{"compound": "Ir(111) under 1.5% of biaxial tension", "method": "r2SCAN+rVV10", "remark": "the program warned about an electronic state", "first moment of the d-projected DOS of top-layer Ir, relative to the Fermi level [eV]": -2.21}